Simulation summary

Q: What does transition-state theory on r2SCAN+rVV10 give for the reaction Si2H6(g) → Si2H5* + H* (dissociative adsorption) at the two atoms of one dimer (bare Si and bare Si) on clean strained Si(001)-(2×1), ε∥ = +1.5% (in-plane supercell area 2.44 nm²) (remark: this method missed its lab check on barriers)?
A: The decadic logarithm of the rate per available site in 1/s, from the gas phase over the barrier, at 1 Torr and 400 °C is 4.2, the decadic logarithm of the rate per available site in 1/s, from the gas phase over the barrier, at 1 Torr and 600 °C is 3.6, the decadic logarithm of the rate per available site in 1/s, from the gas phase over the barrier, at 1 Torr and 800 °C is 3.2, the decadic logarithm of the rate per available site in 1/s, from the gas phase over the barrier, at 1 Torr and 1000 °C is 3.0, the log10 of the rate coefficient in s⁻¹ for crossing the barrier out of the adsorbed state at 400 °C is 10.6 and the log10 of the rate coefficient in s⁻¹ for crossing the barrier out of the adsorbed state at 600 °C is 10.8.

Task: estimate the transition-state theory on HSE06-D3(BJ)//r2SCAN+rVV10 with a CCSD(T) cluster correction result for the reaction O-MoCl4* + HCOOH → O-MoCl3(O2CH)* + HCl (co-reactant's ligand exchange; following O-H* + MoCl5 → O-MoCl4* + HCl; the grafted Mo is bonded to one O of the surface) on silanol-terminated SiO2(101) in the α-cristobalite structure, αOH = 4.9 OH/nm² (single silanols only) (in-plane supercell area 1.63 nm²) (remark: r2SCAN+rVV10 missed its lab check on barriers; a lower path may exist).
Answer: decadic logarithm of the rate per available site in 1/s, from the gas phase over the barrier, at 1 Torr and 100 °C 1.5, decadic logarithm of the rate per available site in 1/s, from the gas phase over the barrier, at 1 Torr and 200 °C 1.4, decadic logarithm of the rate per available site in 1/s, from the gas phase over the barrier, at 1 Torr and 300 °C 1.4, decadic logarithm of the rate per available site in 1/s, from the gas phase over the barrier, at 1 Torr and 400 °C 1.5, log10 of the rate coefficient in s⁻¹ for crossing the barrier out of the adsorbed state at 100 °C 2.8 and log10 of the rate coefficient in s⁻¹ for crossing the barrier out of the adsorbed state at 200 °C 5.0